1. a-InGaZnO4 cooled at a rate of 270 × 10¹² K/s, H on metal at an O vacancy holding two H (charge +2): HSE06 on r2SCAN geometries (remark: such values missed their lab check, which had only other elements; a learned potential made the glass; some sites include a lasting rearrangement of the glass) mean magnitude of the ²H quadrupolar coupling constant C_Q over 8 sites 0.073 MHz, minimum magnitude of the ²H quadrupolar coupling constant C_Q over 8 sites 0.054 MHz, ²H C_Q magnitude (max. of 8 sites) 0.088 MHz, variability (1 SD) in the magnitude of the ²H QCC (C_Q) across 8 sites 0.011 MHz
2. bare Ru(0001) slab, reaction PhPO3H2 → C6H6O3P* + H* (by O-H scission; PhPO3H2 = phenylphosphonic acid), 1.01 nm² of surface per supercell: optB88-vdW//r2SCAN+rVV10 (remark: not checked against measurements) adsorbed-product state energy with respect to the isolated reactants -4.09 eV